Simulation summary

| Compound | Case | Functional | Remark | Adsorbate charge state from Bader charge analysis (net charge, electron gain negative) [e] | Work function change upon adsorption [eV] |
|---|---|---|---|---|---|
| Si(OEt)4 adsorbed on bare RuAl(110) | intact molecule, surface coverage 1.00 nm^-2 | r2SCAN+rVV10 | at best metastable, as a reacted form is lower in r2SCAN+rVV10 | -0.93 | -1.25 |